DFT results

Q: What does r2SCAN meta-GGA give for Hf8C4N3 in C2/m?
A: The shear modulus is 171 GPa and the Young's modulus is 414 GPa.

Task: estimate the r2SCAN+rVV10 result for Hf2ZrN4 in Cmcm.
Answer: shear modulus 143 GPa and Young's modulus 361 GPa

Task: estimate the r2SCAN meta-GGA result for monoclinic ordered In$_{0.5}$Ga$_{0.5}$AlO$_3$ in Cm, no. 8.
Answer: shear modulus 79 GPa and Young's modulus 206 GPa

Task: estimate the r2SCAN meta-GGA result for monoclinic Cu$_{16}$Zn$_7$CrSn$_8$S$_{32}$ in C2, no. 5.
Answer: shear modulus 29 GPa and Young's modulus 77 GPa

Task: estimate the r2SCAN meta-GGA result for hexagonal Zr$_5$AuSb$_3$ in P6$_3$/mcm, no. 193.
Answer: shear modulus 68 GPa and Young's modulus 172 GPa

Task: estimate the r2SCAN+rVV10 result for Cu2HgSnTe2S2 in Fmm2.
Answer: shear modulus 19 GPa and Young's modulus 53 GPa

Q: What does r2SCAN meta-GGA give for orthorhombic MnOs$_3$ in Pmmm, no. 47?
A: The shear modulus is 202 GPa and the Young's modulus is 501 GPa.

Q: What does r2SCAN+U give for orthorhombic CaMn$_2$O$_4$ in Pbcm, no. 57?
A: The shear modulus is 79 GPa and the Young's modulus is 196 GPa.

Q: What does r2SCAN+U give for triclinic Ba$_{16}$Co$_{15}$SbO$_{48}$ in P-1, no. 2?
A: The shear modulus is 27 GPa and the Young's modulus is 74 GPa.

Q: What does r2SCAN meta-GGA give for tetragonal Y$_4$AsSe$_3$ in I4/mmm, no. 139?
A: The shear modulus is 45 GPa and the Young's modulus is 115 GPa.

Q: What does r2SCAN+rVV10 give for tetragonal La$_5$BiTe$_4$ in I4/mmm, no. 139?
A: The shear modulus is 27 GPa and the Young's modulus is 71 GPa.

Task: estimate the r2SCAN+rVV10 result for Cu2MgSiSe3S in Pmn21.
Answer: shear modulus 26 GPa and Young's modulus 70 GPa

Q: What does r2SCAN meta-GGA give for rhombohedral LiUO$_3$ in R3c, no. 161?
A: The shear modulus is 59 GPa and the Young's modulus is 147 GPa.

Q: What does r2SCAN meta-GGA give for fluorite-type HgF$_2$?
A: The shear modulus is 19 GPa and the Young's modulus is 53 GPa.

Q: What does r2SCAN meta-GGA give for InTa2Se2S2 in Imm2?
A: The shear modulus is 27 GPa and the Young's modulus is 69 GPa.

Task: estimate the r2SCAN meta-GGA result for hexagonal CuNbS$_2$ in P6$_3$mc, no. 186.
Answer: shear modulus 63 GPa and Young's modulus 163 GPa

Task: estimate the r2SCAN+rVV10 result for tetragonal La$_4$Bi$_2$Te in I-42d, no. 122.
Answer: shear modulus 28 GPa and Young's modulus 72 GPa

Task: estimate the r2SCAN meta-GGA result for tetragonal Tc$_3$FeGa$_4$ in P4/mmm, no. 123.
Answer: shear modulus 59 GPa and Young's modulus 159 GPa

Task: estimate the r2SCAN+U result for orthorhombic LiPbCoO$_4$ in Imma, no. 74.
Answer: shear modulus 59 GPa and Young's modulus 148 GPa

Task: estimate the r2SCAN+rVV10 result for rock-salt NaF in Fm-3m.
Answer: shear modulus 37 GPa and Young's modulus 91 GPa
When it is measured, the shear modulus is 31 GPa (rocksalt) and the Young's modulus is 77 GPa (cubic, 293 K, polycrystal average from single-crystal data).

Task: estimate the r2SCAN meta-GGA result for trigonal Fe$_7$Ni$_2$ in P-3m1, no. 164.
Answer: shear modulus 89 GPa and Young's modulus 229 GPa

Task: estimate the r2SCAN meta-GGA result for tetragonal La$_2$Ni$_4$CuGe$_3$ in P-4m2, no. 115.
Answer: shear modulus 38 GPa and Young's modulus 104 GPa

Q: What does r2SCAN+rVV10 give for BiCuOTe in P4/nmm?
A: The shear modulus is 27 GPa and the Young's modulus is 73 GPa.

Task: estimate the r2SCAN meta-GGA result for monoclinic Rb$_8$Li$_8$Mg$_7$RuO$_{16}$ in Cm, no. 8.
Answer: shear modulus 17 GPa and Young's modulus 47 GPa

Q: What does r2SCAN meta-GGA give for monoclinic Cu$_2$O(SeO$_3$)?
A: The shear modulus is 30 GPa and the Young's modulus is 76 GPa.

Task: estimate the r2SCAN meta-GGA result for orthorhombic TaVW in Imma, no. 74.
Answer: shear modulus 103 GPa and Young's modulus 271 GPa

Task: estimate the r2SCAN meta-GGA result for orthorhombic LiBa$_3$Ru$_2$O$_9$ in Cmcm, no. 63.
Answer: shear modulus 45 GPa and Young's modulus 115 GPa

Q: What does r2SCAN meta-GGA give for Ti3Ni4Sb4 in I-42m?
A: The shear modulus is 69 GPa and the Young's modulus is 175 GPa.

Q: What does DFT (PBEsol) give for orthorhombic LaSnBi in Cmcm, no. 63?
A: The shear modulus is 34 GPa and the Young's modulus is 85 GPa.

Q: What does r2SCAN+U give for V12O29 in C2/m?
A: The shear modulus is 43 GPa and the Young's modulus is 110 GPa.

Task: estimate the r2SCAN+rVV10 result for triclinic FeSi$_4$P$_4$ in P1, no. 1.
Answer: shear modulus 101 GPa and Young's modulus 238 GPa

Q: What does r2SCAN meta-GGA give for Ba2Pt3 in Cmce?
A: The shear modulus is 26 GPa and the Young's modulus is 70 GPa.